{"formula": "TlBa4Cu3O8", "sg": "P4/mnc", "xc": "r²SCAN", "calculated density [g cm⁻³]": 6.68, "formation energy ΔE_cp relative to the most competing phases [meV atom⁻¹]": 52, "E_coh [eV per atom]": 4.59}
{"formula": "Li6TlNbO6", "sg": "R-3m", "xc": "r²SCAN", "calculated density [g cm⁻³]": 5.08, "formation energy ΔE_cp relative to the most competing phases [meV atom⁻¹]": 26, "E_coh [eV per atom]": 4.69}
{"formula": "Sc3CoNi2Bi3", "sg": "Imm2", "xc": "r²SCAN", "calculated density [g cm⁻³]": 8.63, "formation energy ΔE_cp relative to the most competing phases [meV atom⁻¹]": 73, "E_coh [eV per atom]": 4.25, "density of states at the Fermi energy [per eV per atom]": 0.35}
{"formula": "chalcopyrite BeGeN2", "xc": "r²SCAN", "calculated density [g cm⁻³]": 4.95, "formation energy ΔE_cp relative to the most competing phases [meV atom⁻¹]": -158, "E_coh [eV per atom]": 5.07}
{"formula": "BeHF", "sg": "P-1", "xc": "r2SCAN+rVV10", "calculated density [g cm⁻³]": 1.59, "E_coh [eV per atom]": 4.14}
{"formula": "Zr3N3SBr", "sg": "Cmcm", "xc": "r²SCAN", "calculated density [g cm⁻³]": 5.04, "formation energy ΔE_cp relative to the most competing phases [meV atom⁻¹]": 117, "E_coh [eV per atom]": 6.30}
{"formula": "NiPt(CN)6", "sg": "Fm-3m", "xc": "r²SCAN", "calculated density [g cm⁻³]": 2.42, "formation energy ΔE_cp relative to the most competing phases [meV atom⁻¹]": 349, "E_coh [eV per atom]": 5.73}
{"formula": "Sm2Te2S", "sg": "Ibam", "xc": "PBE", "calculated density [g cm⁻³]": 6.25, "formation energy ΔE_cp relative to the most competing phases [meV atom⁻¹]": 53, "density of states at the Fermi energy [per eV per atom]": 0.02}
{"formula": "AgTiF5", "sg": "C2", "xc": "r²SCAN", "calculated density [g cm⁻³]": 3.79, "E_coh [eV per atom]": 4.65}
{"formula": "α-HfNBr", "xc": "r²SCAN", "calculated density [g cm⁻³]": 6.86, "formation energy ΔE_cp relative to the most competing phases [meV atom⁻¹]": -151, "E_coh [eV per atom]": 6.07}
{"formula": "Rb3AlO3", "sg": "C2/m", "xc": "r²SCAN", "calculated density [g cm⁻³]": 4.04, "formation energy ΔE_cp relative to the most competing phases [meV atom⁻¹]": -62, "E_coh [eV per atom]": 4.16}
{"formula": "K2Pt5Br12", "sg": "P-1", "xc": "r2SCAN+rVV10", "calculated density [g cm⁻³]": 6.19, "formation energy ΔE_cp relative to the most competing phases [meV atom⁻¹]": 99, "E_coh [eV per atom]": 3.22}
{"formula": "K2NiF4-type Ba2PbO4", "lab value": "density 7.34 g/cm³ (tetragonal)", "xc": "PBE", "calculated density [g cm⁻³]": 7.08, "formation energy ΔE_cp relative to the most competing phases [meV atom⁻¹]": -23, "E_coh [eV per atom]": 4.72}
{"formula": "LiCaGdSn", "sg": "F-43m", "xc": "r²SCAN", "calculated density [g cm⁻³]": 5.04, "formation energy ΔE_cp relative to the most competing phases [meV atom⁻¹]": 95, "E_coh [eV per atom]": 3.22, "density of states at the Fermi energy [per eV per atom]": 0.47}
{"formula": "BaPbTi2O6", "sg": "P4mm", "xc": "r²SCAN", "calculated density [g cm⁻³]": 6.99, "formation energy ΔE_cp relative to the most competing phases [meV atom⁻¹]": 14, "E_coh [eV per atom]": 6.09}
{"formula": "KVO3", "sg": "Pbcm", "lab value": "density 2.848 g/cm³ (orthorhombic, calculated from measured cell, X-ray density)", "xc": "r2SCAN+rVV10", "calculated density [g cm⁻³]": 3.02, "formation energy ΔE_cp relative to the most competing phases [meV atom⁻¹]": -21, "E_coh [eV per atom]": 5.45}
{"formula": "PbSe", "sg": "C2/m", "lab value": "PbSe (Fm-3m): density 8.15 g/cm³ (300 K), cohesive energy 523 kJ/mol (heats of formation)", "xc": "PBE", "calculated density [g cm⁻³]": 7.26, "formation energy ΔE_cp relative to the most competing phases [meV atom⁻¹]": 97, "E_coh [eV per atom]": 3.25}
{"formula": "Cu2O", "sg": "Pn-3m", "lab value": "density 6 g/cm³ (cubic, 298 K), cohesive energy 3.77 eV per atom (heats of formation)", "xc": "r²SCAN", "calculated density [g cm⁻³]": 6.21, "formation energy ΔE_cp relative to the most competing phases [meV atom⁻¹]": 18, "E_coh [eV per atom]": 4.03}
{"formula": "Cr3SBr7", "sg": "P3m1", "xc": "r2SCAN+rVV10", "calculated density [g cm⁻³]": 4.57, "formation energy ΔE_cp relative to the most competing phases [meV atom⁻¹]": 25, "E_coh [eV per atom]": 3.29}
{"formula": "K3TcO2(CN)4", "sg": "P-1", "xc": "r²SCAN", "calculated density [g cm⁻³]": 2.18, "E_coh [eV per atom]": 5.16}
{"formula": "CeFe4Sb12", "sg": "Im-3", "xc": "r²SCAN", "calculated density [g cm⁻³]": 7.95, "formation energy ΔE_cp relative to the most competing phases [meV atom⁻¹]": 47, "E_coh [eV per atom]": 3.25, "density of states at the Fermi energy [per eV per atom]": 0.22}
{"formula": "SbTeO5F", "sg": "Imma", "xc": "r²SCAN", "calculated density [g cm⁻³]": 4.39, "formation energy ΔE_cp relative to the most competing phases [meV atom⁻¹]": 44, "E_coh [eV per atom]": 3.77}
{"formula": "LiH5TeO6", "sg": "P1", "case": "spin polarization neglected", "xc": "r2SCAN+rVV10", "calculated density [g cm⁻³]": 3.46, "E_coh [eV per atom]": 3.75}
{"formula": "LiMn3Fe3P4", "sg": "P-6m2", "xc": "r²SCAN", "calculated density [g cm⁻³]": 5.86, "formation energy ΔE_cp relative to the most competing phases [meV atom⁻¹]": 60, "E_coh [eV per atom]": 4.05, "density of states at the Fermi energy [per eV per atom]": 0.31}
{"formula": "Li7Si2", "sg": "C2/m", "lab value": "Li7Si2 (Pbam): density 1.292 g/cm³", "xc": "PBE", "calculated density [g cm⁻³]": 1.28, "E_coh [eV per atom]": 2.45, "density of states at the Fermi energy [per eV per atom]": 0.27}
{"formula": "NiCoTe4", "sg": "P2/m", "xc": "r2SCAN+rVV10", "calculated density [g cm⁻³]": 7.67, "formation energy ΔE_cp relative to the most competing phases [meV atom⁻¹]": -3, "E_coh [eV per atom]": 3.54, "density of states at the Fermi energy [per eV per atom]": 0.35}
{"formula": "YCu3Te3", "sg": "R-3", "lab value": "YCu3Te3 (trigonal, P-3): density 6.4 g/cm³ (directly measured, not X-ray)", "xc": "r²SCAN", "calculated density [g cm⁻³]": 6.58, "formation energy ΔE_cp relative to the most competing phases [meV atom⁻¹]": 45, "E_coh [eV per atom]": 3.84}
{"formula": "Sc2RhAgBi2", "sg": "P-4m2", "xc": "r2SCAN+rVV10", "calculated density [g cm⁻³]": 8.72, "formation energy ΔE_cp relative to the most competing phases [meV atom⁻¹]": 5, "E_coh [eV per atom]": 4.40}
{"formula": "Lu2Ru3Si5", "sg": "Ibam", "xc": "r²SCAN", "calculated density [g cm⁻³]": 8.36, "formation energy ΔE_cp relative to the most competing phases [meV atom⁻¹]": -46, "E_coh [eV per atom]": 5.94, "density of states at the Fermi energy [per eV per atom]": 0.14}
{"formula": "Cs3NaAu4", "sg": "P4/mmm", "xc": "r²SCAN", "calculated density [g cm⁻³]": 7.35, "formation energy ΔE_cp relative to the most competing phases [meV atom⁻¹]": 56, "E_coh [eV per atom]": 2.40, "density of states at the Fermi energy [per eV per atom]": 0.02}
{"formula": "Pt6BeHg2", "sg": "P-3m1", "xc": "r²SCAN", "calculated density [g cm⁻³]": 18.15, "formation energy ΔE_cp relative to the most competing phases [meV atom⁻¹]": 154, "E_coh [eV per atom]": 4.40, "density of states at the Fermi energy [per eV per atom]": 0.78}
{"formula": "Cs2SiF6", "sg": "Fm-3m", "xc": "r²SCAN", "calculated density [g cm⁻³]": 3.85, "formation energy ΔE_cp relative to the most competing phases [meV atom⁻¹]": -87, "E_coh [eV per atom]": 4.66}